* hexagonal ordered AgGa<sub>0.5</sub>Al<sub>0.5</sub>O<sub>2</sub> (space group P-6m2): GGA-PBEsol (remark: without LO-TO splitting) highest phonon wavenumber at q = 0 (without LO–TO splitting) 765 cm⁻¹